DFT results

At the ωB97M-V/SMD//B3LYP-D4 level, the second transition state in the aqueous cleavage of the Si-O bond of Si(CH3)2-O in the ring Si(CH3)2O(SiH2O)3 (a cluster model of a low-k organosilicate) by acid hydrolysis with H3O⁺ (3 further explicit waters, etchant at 1 mol/L, associative path; at this point: Si-O breaks and H transfer) shows a Wiberg bond order (WBO) of the silicon–oxygen bond to the leaving group of 0.20, a q_IAO(central Si) of 1.65 e and an IAO charge on the leaving O of -0.86 e.